* Na2Be2SbAs (P-3m1, no. 164), 2/2 superlattice: r2SCAN+D3(BJ) mean electronic dielectric constant ε_∞ 8.014, long-wavelength index of refraction (isotropic average) 2.831
* CaIn2PbI5Br (P1): r2SCAN meta-GGA mean electronic dielectric constant ε_∞ 4.615, long-wavelength index of refraction (isotropic average) 2.148
* tantalum pentoxide (Pmmn, no. 59), (001) in-plane biaxial strain of +3%: r2SCAN meta-GGA mean electronic dielectric constant ε_∞ 4.930, long-wavelength index of refraction (isotropic average) 2.220 [experiment: unstrained Ta2O5 (phase not stated): electronic permittivity = 4.8, refractive index = 2.28 (at 400 nm)]
* KBrCl2 (P63/mmc): DFT (PBEsol) mean electronic dielectric constant ε_∞ 2.628, long-wavelength index of refraction (isotropic average) 1.621, signed birefringence (n_ε − n_ω) 0.568
* CsVOBr3Cl (P1): r2SCAN meta-GGA (remark: doubtful) mean electronic dielectric constant ε_∞ 3.513, long-wavelength index of refraction (isotropic average) 1.874
* TlTaF6 (R-3m, no. 166): r2SCAN meta-GGA mean electronic dielectric constant ε_∞ 2.458, long-wavelength index of refraction (isotropic average) 1.568, signed birefringence (n_ε − n_ω) 0.030
* HgMg3Te3Se (Pm): DFT-LDA (remark: doubtful) mean electronic dielectric constant ε_∞ 7.312, long-wavelength index of refraction (isotropic average) 2.704
* CsNaCdTe2 (I-4m2): DFT (PBEsol) (remark: doubtful) mean electronic dielectric constant ε_∞ 6.297, long-wavelength index of refraction (isotropic average) 2.509